DFT results

[MACE-MPA-0 (machine-learned potential)] Ge2HfO8Zr (I-4), -3% uniaxial strain parallel to [001]: total energy per atom referenced to zero strain = 7.539 meV/atom, longitudinal stress in uniaxial tension (+) or compression (−) = -7.714 GPa